Calculated properties

Q: What does r²SCAN give for rock-salt MgSe (space group Fm-3m)?
A: The phonon contribution to the Helmholtz free energy (T = 50 K) is 31 meV per atom, the phonon contribution to the Helmholtz free energy (T = 100 K) is 27 meV per atom, the phonon contribution to the Helmholtz free energy (T = 200 K) is 9 meV per atom, the phonon contribution to the Helmholtz free energy (T = 298 K) is -20 meV per atom, the phonon contribution to the Helmholtz free energy (T = 600 K) is -152 meV per atom and the phonon contribution to the Helmholtz free energy (T = 1000 K) is -386 meV per atom.

Q: What does r²SCAN+U+rVV10 give for CsVBr3 (space group P6_3/mmc, hexagonal)?
A: The phonon contribution to the Helmholtz free energy (T = 50 K) is 19 meV per atom, the phonon contribution to the Helmholtz free energy (T = 100 K) is 12 meV per atom, the phonon contribution to the Helmholtz free energy (T = 200 K) is -18 meV per atom, the phonon contribution to the Helmholtz free energy (T = 298 K) is -59 meV per atom, the phonon contribution to the Helmholtz free energy (T = 600 K) is -229 meV per atom and the phonon contribution to the Helmholtz free energy (T = 1000 K) is -514 meV per atom.

Q: What does r²SCAN give for Ca3Ga2Si3O12 (space group Ia-3d, cubic)?
A: The phonon contribution to the Helmholtz free energy (T = 50 K) is 83 meV per atom, the phonon contribution to the Helmholtz free energy (T = 100 K) is 83 meV per atom, the phonon contribution to the Helmholtz free energy (T = 200 K) is 77 meV per atom, the phonon contribution to the Helmholtz free energy (T = 298 K) is 65 meV per atom, the phonon contribution to the Helmholtz free energy (T = 600 K) is -4 meV per atom and the phonon contribution to the Helmholtz free energy (T = 1000 K) is -148 meV per atom.

Task: estimate the r²SCAN+U result for alpha-PbO2-type manganese difluoride.
Answer: phonon contribution to the Helmholtz free energy (T = 50 K) 45 meV per atom, phonon contribution to the Helmholtz free energy (T = 100 K) 43 meV per atom, phonon contribution to the Helmholtz free energy (T = 200 K) 30 meV per atom, phonon contribution to the Helmholtz free energy (T = 298 K) 7 meV per atom, phonon contribution to the Helmholtz free energy (T = 600 K) -102 meV per atom and phonon contribution to the Helmholtz free energy (T = 1000 K) -305 meV per atom

Task: estimate the r²SCAN result for perovskite RbPdF3.
Answer: phonon contribution to the Helmholtz free energy (T = 50 K) 35 meV per atom, phonon contribution to the Helmholtz free energy (T = 100 K) 31 meV per atom, phonon contribution to the Helmholtz free energy (T = 200 K) 12 meV per atom, phonon contribution to the Helmholtz free energy (T = 298 K) -18 meV per atom, phonon contribution to the Helmholtz free energy (T = 600 K) -150 meV per atom and phonon contribution to the Helmholtz free energy (T = 1000 K) -385 meV per atom

Q: What does r²SCAN give for Pd5Se8 (space group F-43m)?
A: The phonon contribution to the Helmholtz free energy (T = 50 K) is 28 meV per atom, the phonon contribution to the Helmholtz free energy (T = 100 K) is 24 meV per atom, the phonon contribution to the Helmholtz free energy (T = 200 K) is 4 meV per atom, the phonon contribution to the Helmholtz free energy (T = 298 K) is -28 meV per atom, the phonon contribution to the Helmholtz free energy (T = 600 K) is -168 meV per atom and the phonon contribution to the Helmholtz free energy (T = 1000 K) is -413 meV per atom.

Q: What does r²SCAN give for orthorhombic Y3Ge5?
A: The phonon contribution to the Helmholtz free energy (T = 50 K) is 26 meV per atom, the phonon contribution to the Helmholtz free energy (T = 100 K) is 21 meV per atom, the phonon contribution to the Helmholtz free energy (T = 200 K) is 0.0 meV per atom, the phonon contribution to the Helmholtz free energy (T = 298 K) is -33 meV per atom, the phonon contribution to the Helmholtz free energy (T = 600 K) is -178 meV per atom and the phonon contribution to the Helmholtz free energy (T = 1000 K) is -430 meV per atom.

Task: estimate the r²SCAN+U+rVV10 result for MoSeCl3 (space group C2/c, monoclinic).
Answer: phonon contribution to the Helmholtz free energy (T = 50 K) 34 meV per atom, phonon contribution to the Helmholtz free energy (T = 100 K) 30 meV per atom, phonon contribution to the Helmholtz free energy (T = 200 K) 11 meV per atom, phonon contribution to the Helmholtz free energy (T = 298 K) -18 meV per atom, phonon contribution to the Helmholtz free energy (T = 600 K) -150 meV per atom and phonon contribution to the Helmholtz free energy (T = 1000 K) -384 meV per atom